Computed values

- zinc blende MgSe [No. 216]: PET-OMat-S (machine-learned potential) atomic volume 27.0 Å3/atom
- Ba4 Bi2 S1 [No. 139]: DFT (PBEsol) atomic volume 43.5 Å3/atom